Simulation summary

Within HSE06 on r2SCAN geometries, an O atom (bonded to 1 Ga and 2 Zn at 1.80 to 2.01 Å) in low-density amorphous InGaZnO<sub>4</sub> (4.75 g/cm³) (sample 6, generated by quenching, no defect introduced) (remark: such values missed their lab check; a learned potential made the glass) is found to have a ¹⁷O quadrupolar coupling constant C_Q of 4.08 MHz.